Simulation summary

FeB-type HfSi by r²SCAN → density 10.13 g/cm³, energy above competing phases -84 meV/atom, cohesive energy 6.37 eV/atom, states at Fermi level 0.19 per eV per atom [experiment: density 10.27 g/cm³ (FeB type)]
PdZn7Cu16Si8Te16S16 in P2 by r2SCANh → density 5.17 g/cm³
Mn2O5As in Pnnm by r2SCAN+U → density 3.94 g/cm³, energy above competing phases -6 meV/atom
CuP15 in P2_1 by HSEsol → density 2.42 g/cm³, energy above competing phases 18 meV/atom
Mn2Co2Ni2SnGe in P-4m2 by r²SCAN → density 8.86 g/cm³, cohesive energy 4.24 eV/atom
MgCaCs2F6 in Pm-3m by r2SCAN+rVV10 → density 4.54 g/cm³, energy above competing phases 28 meV/atom, cohesive energy 4.74 eV/atom
Mn3Bi in Pmmn by r²SCAN → density 7.44 g/cm³, energy above competing phases 84 meV/atom, cohesive energy 2.93 eV/atom, states at Fermi level 0.56 per eV per atom
BN in F-43m by r²SCAN → density 3.50 g/cm³, energy above competing phases 73 meV/atom, cohesive energy 6.77 eV/atom [experiment: density 3.49 g/cm³ (cubic, polycrystal, compact pressed at 2440 C, no residual graphitic BN, water immersion), cohesive energy 6.8 eV per atom (zincblende)]
Heusler InAg2La by r²SCAN → density 8.35 g/cm³, energy above competing phases 15 meV/atom, cohesive energy 3.42 eV/atom, states at Fermi level 0.36 per eV per atom
Y4As2Te3 in P-3m1 by r2SCAN+rVV10 → density 5.51 g/cm³, energy above competing phases 103 meV/atom, cohesive energy 5.09 eV/atom
Bi3Rh in Pnma by rev-vdW-DF2 → density 11.10 g/cm³, energy above competing phases 13 meV/atom, states at Fermi level 0.57 per eV per atom [experiment: density 11.34 g/cm³ (powder, 293 K, annealed at 250 C, immersion in CCl4)]
full-Heusler Co2MnAs by r²SCAN → density 8.72 g/cm³, energy above competing phases 60 meV/atom, cohesive energy 4.08 eV/atom, states at Fermi level 0.28 per eV per atom
W9Si in P4/nmm, NM calculation by r²SCAN → density 17.99 g/cm³, cohesive energy 7.68 eV/atom, states at Fermi level 0.347 per eV per atom
Tl2GeO3 in Pnma by r²SCAN → density 7.80 g/cm³, energy above competing phases 22 meV/atom, cohesive energy 4.08 eV/atom
Ni3Sc in Pmc2_1 by r²SCAN → density 7.18 g/cm³, energy above competing phases 35 meV/atom, cohesive energy 4.86 eV/atom, states at Fermi level 0.85 per eV per atom
In2S3 in Pbcn by GGA-PBEsol → density 5.09 g/cm³, energy above competing phases 29 meV/atom [experiment: In2S3 (β, I41/amd): density 4.63 g/cm³ (300 K)]